CsCaP (P4/nmm), at 8 GPa / HSE06 hybrid DFT / computed E_gap: 2.14 eV
HfGa2 (Cmcm) / r2SCAN meta-GGA / lowest zone-centre optic mode frequency (negative when imaginary): 72.48 1/cm
NbTaWMo (Pmmm) / HSE06 hybrid DFT / E_f: -0.12 eV/atom
CaMg3H4As4 (P2) / DFT (PBEsol) (remark: without LO-TO splitting) / highest Γ-point phonon frequency: 1967 1/cm